Q: What does HISS give for La2Pt8NiPd (P6/mmm) (remark: doubtful: it includes the strain energy of another functional's geometry)?
A: The total-energy difference E − E(ordered P6̄m2) is -19.34 meV atom⁻¹.

Q: What does r2SCAN+SOC give for La2S2HF (Pmmn) (remark: doubtful: it includes the strain energy of another functional's geometry)?
A: The total-energy difference E − E(ordered P6̄m2) is -3.490 meV atom⁻¹.